Compound  Symmetry  Case  Method  Remark  Result
amorphous indium zinc oxide with an atomic In:Zn ratio of 5:1  -  In atom (bonded to 6 O at 2.06 to 2.61 Å), quenched structure 5, no defects  r2SCAN meta-GGA  such values missed their lab check, which had only other elements; a learned potential made the glass  quadrupole coupling constant C_Q of ¹¹⁵In 335 MHz; electric field gradient asymmetry parameter 0.69
intermediate in the aqueous cleavage of the Si-O bond of Si(OH)3-OPO(OH)2 (a cluster model of phosphosilicate glass) by two HF  -  3 further explicit waters, etchant at 1 mol/L, its parts already together, associative path; at this point: adduct  ωB97M-V/SMD//B3LYP-D4  -  WBI of the Si–O bond to the leaving group 0.48; partial charge on the central Si from IAO population analysis 1.93 e; IAO-derived partial atomic charge on the O being displaced -0.98 e; bond order (Wiberg) of the new Si–F linkage 0.52
Cl-passivated Si(111) surface with one Cl bonded to each top-layer Si  -  band of the Si-Cl stretch of Cl bonded to Si (one mode per cell), cell area 1.2 nm²  rev-vdW-DF2  -  average length of the stretching bonds 2.077 Å
amorphous In-Ga-Zn oxide (In:Ga:Zn = 5:1:3)  -  O atom (neighbours Ga at 1.84 Å (which has 4 O), Zn at 1.94 Å (4 O), Zn at 2.20 Å (5 O), Zn at 2.40 Å (5 O); 3.26 Å from the defect) at an O vacancy (charge +2; the missing O was bonded to 2 In and 2 Zn; nearest metals Zn at 2.4 Å, In at 2.6 Å, Zn at 2.6 Å, In at 2.7 Å and In at 3.3 Å)  r2SCAN with half a core hole  such values missed their lab check; a learned potential made the glass; includes a lasting rearrangement of the glass  defect-induced shift of the same atom's O K-edge onset -0.31 eV; O K-edge absorption centroid shift relative to the same atom without the defect 0.01 eV
α-cristobalite SiO2(101) with 2.4 OSiMe3 and 2.4 OH per nm²  -  reaction O-H* + WF6 → O-WF5* + HF (first ligand exchange), 1.63 nm² supercell  HSE06-D3(BJ)//r2SCAN+rVV10 with a ωB97M-V cluster correction  r2SCAN+rVV10 missed its lab check on barriers  E(TS) − E(adsorbed reactants) 1.11 eV; transition-state energy relative to the separated reactants 0.75 eV; backward activation energy from the adsorbed product complex 1.17 eV; overall barrier for reaction and desorption, taken as the largest uphill energy difference from any earlier to any later state 1.11 eV
cubic ZrC (zirconium monocarbide)  Fm-3m, #225  germanium diffusion via vacancies, substituting for C, as a complex with a vacant C site  PBEsol on r2SCAN geometries  not checked against measurements; activation energies built on it missed their lab check  barrier to long-range 3D migration 2.98 eV; highest saddle-point energy for solute jumps, relative to the most stable solute–vacancy pair 2.93 eV
amorphous In-Ga-Zn oxide (In:Ga:Zn = 3:1:1)  -  O atom (bonded to 3 In at 2.06 to 2.08 Å), defect-free, quenched sample 5  HSE06 on r2SCAN geometries  such values missed their lab check; a learned potential made the glass  ¹⁷O QCC (C_Q) 3.43 MHz
formation of RhH2Br(CO)3 from RhH(CO)3 and HBr by gas-phase oxidative addition  -  -  transition-state theory with Eckart tunneling on r2SCAN-D4//ωB97X-D3(BJ)  the same calculation in ωB97M-V missed its lab check on rates; may be far slower at low pressure  decadic logarithm of the reaction rate constant in cm³ per molecule per second at 100 °C in the high-pressure limit -13.3; decadic logarithm of the reaction rate constant in cm³ per molecule per second at 200 °C in the high-pressure limit -13.3; decadic logarithm of the reaction rate constant in cm³ per molecule per second at 300 °C in the high-pressure limit -13.2; decadic logarithm of the reaction rate constant in cm³ per molecule per second at 400 °C in the high-pressure limit -13.2
the aqueous cleavage of the Si-N bond of SiF3-N(CH3)SiH3 (a cluster model of SiCN) by OH⁻  -  3 further explicit waters, etchant at 1 mol/L, associative path  PBE0-D3(BJ)/SMD//B3LYP-D4  this method missed its lab check; in ωB97M-V/SMD it lies below a neighboring minimum, so is no barrier from that side  Gibbs energy ΔG of transition state 3 (hydrogen transfer step) with respect to infinitely separated reactants at 25 °C -25.9 kJ/mol; G(TS4) − G(separated reactants) for Si-N cleavage at 25 °C -39.0 kJ/mol
amorphous indium gallium oxide with an atomic In:Ga ratio of 1:2  -  O atom (bonded to 2 In and 1 Ga; 3.34 Å from the defect) at an O vacancy (charge 0; the missing O was bonded to 2 In and 2 Ga; nearest metals Ga at 1.5 Å, In at 1.8 Å, In at 2.2 Å, Ga at 2.5 Å and Ga at 3.7 Å)  r2SCAN meta-GGA  not checked against measurements; a learned potential made the glass; with the core hole its sign may differ  O 1s binding energy shift in the initial-state approximation, relative to the O mean in the pristine film 0.09 eV; initial-state contribution to the O 1s binding energy shift, referenced to the same atom with no defect present -0.26 eV
Ti adatom on bare ZrN(100)  -  -  transition-state theory on RPBE with r2SCAN+rVV10's prefactor  the same calculation in r2SCAN+rVV10 missed its lab check on barriers; the program warned about an electronic state  hopping rate per path in the easiest direction at 25 °C 0.00012 s⁻¹; hopping rate per path in the easiest direction at 100 °C 0.23 s⁻¹; hopping rate per path in the easiest direction at 250 °C 1300 s⁻¹; hopping rate per path in the easiest direction at 400 °C 160000 s⁻¹
rhombohedral Bi2Se3  R-3m  interstitial B  HSE06 + a hydrogenic model with r2SCAN's band mass  a lower state may be missing; spin-orbit coupling matters here, and is left out; this method missed its lab check  (1+/0) thermodynamic transition level above the valence band edge 0.84 eV; (1+/0) thermodynamic transition level below the conduction band edge 0.00 eV
monoclinic zirconium oxide  -  hafnium dopant on a zirconium site neighboring a titanium dopant on a zirconium site, charge -1, spin 1/2, about C1 symmetry, nucleus: Hf with 7 O at 2.07 to 2.26 Å, part of the defect, 3.43 Å from the atom with the most spin  HSE06 hybrid DFT  hardly checked against measurements for such a metal; the isotropic part lacks core polarization  isotropic component of the ¹⁷⁷Hf hyperfine tensor -0.34 MHz; dipolar ¹⁷⁷Hf hyperfine coupling constant T (A∥ = a_iso + 2T) 0.06 MHz
amorphous Ga2O3 (a-Ga2O3)  -  O atom (bonded to 3 Ga at 1.86 to 1.94 Å), quenched structure 5, no defects  HSE06 on r2SCAN geometries  such values missed their lab check; a learned potential made the glass  ¹⁷O QCC (C_Q) 5.61 MHz
zinc-blende gallium(III) arsenide  -  arsenic-on-gallium antisite defect neighboring a gallium-on-arsenic antisite defect, charge +1, spin 1/2, about Cs symmetry, nucleus: As with 4 Ga at 2.44 to 2.48 Å, 3.98 Å from the atom with the most spin, mean of 2 alike  PBEsol on HSE06 geometries  probably depends on the cell's size; sensitive to the k-mesh  ⁷⁵As NQCC 12.6 MHz; net spin within the atom's Voronoi cell 0.061 electrons
Mg-substituted wurtzite ZnS (4.17% cation-site substitution)  -  no applied stress, one SQS realization with cell contents Zn46Mg2S48, uniformly poled (one domain)  HSE06 hybrid DFT  not checked against measurements  piezoelectric strain constant d33 2.1 pm/V; piezoelectric strain constant d31 -1.3 pm/V; piezoelectric strain constant d15 -3.6 pm/V; d33,f with in-plane substrate clamping, along c 1.26 pm/V
Al2O3 on the As-terminated (001) face of In0.5Ga0.5As  -  O atom (bonded to 2 Al at 1.69 to 1.70 Å with an angle of 137°; 3.1 Å from the defect's centre; 1.4 Å into the amorphous Al2O3 from the interface) at an O vacancy (charge 0; 1.0 Å into the amorphous Al2O3 from the interface) in a stack  HSE06 ΔSCF  atoms' shifts narrowly missed their lab check; one small model of the interface; the alloy is an ordered stand-in; includes a wider rearrangement of the stack  O 1s BE shift (reference: mean peak position inside the amorphous Al2O3, defect absent) -2.13 eV
the gas-phase reaction HfCpCl3 + cyclo[OSiH2OSiH2OSiH2OSiH2] → Hf(OSiH2OSiH2OSiH2OSiH2(cyclo[CHCHCHCHCH]))Cl3  -  second reactant: a molecular model of a siloxane ring of four Si; surface modeled: silica  transition-state theory with Eckart tunneling on ωB97M-V//ωB97X-D3(BJ)  not checked against measurements; another of the model's groups binds in the highest saddle, which may lie too low  decadic logarithm of the reaction rate constant in cm³ per molecule per second at 100 °C in the high-pressure limit -39.0; decadic logarithm of the reaction rate constant in cm³ per molecule per second at 200 °C in the high-pressure limit -34.3; decadic logarithm of the reaction rate constant in cm³ per molecule per second at 300 °C in the high-pressure limit -31.2; decadic logarithm of the reaction rate constant in cm³ per molecule per second at 400 °C in the high-pressure limit -29.0
Zr(MeCp)2(CH3) adsorbed on Si-terminated ZrSi2(021) (axes c < a < b)  -  -  RPBE//rev-vdW-DF2  the same calculation in rev-vdW-DF2 missed its lab check  formation energy relative to Zr(s), CH4(g) and H2(g) 13.50 eV
amorphous In-Ga-Zn oxide (In:Ga:Zn = 3:2:1)  -  Ga atom (bonded to 4 O; 2.77 Å from the defect) at interstitial H (charge -1; as a hydroxyl; nearest metals In at 2.6 Å, Zn at 2.6 Å, In at 2.7 Å, Ga at 2.8 Å and Ga at 3.0 Å)  LAK on r2SCAN geometries  such values missed their lab check; a learned potential made the glass; it may ionize in a larger cell; metals trap two of the electrons, and in HSE06 such forms are almost never as stable as charge +1  ⁷¹Ga C_Q -17.4 MHz
a 4-layer stack of GaS in AbbA CaaC BccB CbbC stacking  -  sites lettered from the bottom, anions in capitals  optB86b-vdW  not checked against measurements  energy of the valence band top measured from the vacuum level above -5.889 eV; conduction-band minimum (CBM) measured from the upper-surface vacuum level -4.089 eV
transition state of the gas-phase ligand exchange Hf(N(CH3)2)3Cp + Al(CH3)3 → Hf(N(CH3)2)2(CH3)Cp + Al(N(CH3)2)(CH3)2  -  on the singlet surface  ωB97X-D3(BJ)  -  breaking Hf–N bond length 3.82 Å; Mayer bond order for the Hf-N bond being cleaved 0.03; breaking Al–C bond length 2.66 Å; Mayer bond order for the Al-C bond being cleaved 0.21; forming Hf–C bond length 2.29 Å; MBO of the forming Hf–C bond 0.92
bare rutile TiO2(110)  -  ordered monolayer of the thiol C10H5F17S (R-SH → RS* + H*, R = 1H,1H,2H,2H-perfluorodecyl, H* on a surface anion), 3.49 molecules per nm², 2 per cell  rev-vdW-DF2  this kind of calculation missed its lab check; sensitive to the slab's thickness; protons moved, so the layer isn't quite the equation's product  monolayer thickness (top atom of the uncoated surface to top atom of the molecules, excluding H) 13.5 Å
freestanding ZrO2 membrane with (100) faces and 6 cation layers, derived from the polar oIII polymorph (Pca2_1)  -  2 Dy_Zr (top cation layer) + 1 V_O per 1×2 cell, cell area 51 Å², clean slab, polar axis ∥ [001]  r2SCAN+rVV10  this method missed its lab check; the doped film is only metastable; the doped film is only metastable with the dopants in the middle; includes a rearrangement of a face with the dopants in the middle  E_seg(Dy) vs. slab center, negative means segregation is favored -0.411 eV per Dy
Al grain boundary diffusion along the Σ9 (114)[1-10] symmetric tilt boundary in fcc Cu  -  -  GGA-PBEsol  the same calculation in r2SCAN missed its lab check  excess energy of Al on a substitutional site over the most favorable Al configuration there 0.00 eV; energy of substitutional Al paired with an Cu-site vacancy, relative to the lowest-energy Al state there 0.95 eV; ΔE_int for Al (interstitial or interstitialcy, relative to the most stable Al state there) 1.82 eV
pristine iridium (111) substrate  -  I atom (bonded to Ti, and to 2 Ir of the surface; one of 2 alike) of intact adsorbed TiI4, surface concentration Γ = 0.98 nm⁻²  PBEsol ΔSCF on r2SCAN+rVV10 geometries  not checked against measurements; partly dissociated, with a bond stretched by over 18%; at best metastable, as a reacted form is lower  core-level I 3d5/2 binding-energy shift (relative to I bonded to Ti in gaseous titanium tetraiodide, after adding the adsorbate-free surface's work function) -0.79 eV
elementary step H2* + O* → OH* + H* on RuAl(110) with mixed Al/Ru termination  -  -  rev-vdW-DF2  this method missed its lab check; DFT didn't follow the whole path  barrier height from the separately adsorbed reactants 1.37 eV
hydroxylated monoclinic HfO2(-111), with 2.3 terminal OH, 2.3 bridging OH and 2.3 H2O per nm²  -  surface O atom (bonded to 3 Hf, and to Zn of the adsorbate; 1.9 Å below the adsorbate-free surface's top heavy atom) beside the adsorbed product of the step O-H* + ZnEt2 → O-ZnEt* + C2H6, coverage 0.76 per nm²  r2SCAN+rVV10  the product may have lower forms  d_min(O–Hf) 2.09 Å; longest O–Hf bond 2.26 Å; bond length between surface O and adsorbate Zn 2.27 Å
amorphous gallium zinc oxide with an atomic Ga:Zn ratio of 2:1  -  Zn atom (bonded to 4 O; 3.64 Å from the defect) at an O vacancy holding one H (charge -1; as H on metal; the missing O was bonded to 3 Ga; nearest metals Ga at 1.6 Å, Ga at 1.7 Å, Ga at 2.2 Å, Zn at 3.3 Å and Ga at 3.5 Å)  HSE06 on r2SCAN geometries  such values missed their lab check; a learned potential made the glass; metals trap two of the electrons  zinc-67 quadrupolar coupling C_Q -16.0 MHz
amorphous In-Ga-Zn-O (In:Ga:Zn = 1:4:1)  -  O atom (bonded to 1 In and 2 Ga; 3.79 Å from the defect) at an O vacancy holding one H (charge -1; as H on metal; the missing O was bonded to 1 In and 3 Ga; nearest metals Ga at 1.8 Å, Ga at 2.0 Å, In at 2.5 Å, Ga at 2.5 Å and Ga at 3.1 Å)  LAK on r2SCAN geometries  such values missed their lab check; a learned potential made the glass; metals trap two of the electrons, and in HSE06 such forms are almost never as stable as charge +1  ¹⁷O QCC (C_Q) 3.66 MHz
hexagonal AlTi2N  P6_3/mmc, #194  vanadium diffusion via vacancies, substituting for Al, as a complex with a vacant Al site  PBEsol on r2SCAN geometries  not checked against measurements; an upper bound; activation energies built on it missed their lab check  migration barrier within the (001) plane 0.92 eV; highest saddle-point energy for solute jumps, relative to the most stable solute–vacancy pair 0.81 eV
Ru(0001) slab with H adatoms in threefold fcc sites at full monolayer coverage  -  N atom (bonded to 2 C and Si; N-C 1.48 Å, N-Si 1.77 Å) of intact adsorbed SiH2(NEt2)2, surface concentration Γ = 0.63 nm⁻²  RPBE ΔSCF on r2SCAN+rVV10 geometries  its lab check passed, but had no case like this; at best metastable, as a reacted form is lower  BE(N 1s) relative to the Fermi edge with single-line experimental calibration 398.14 eV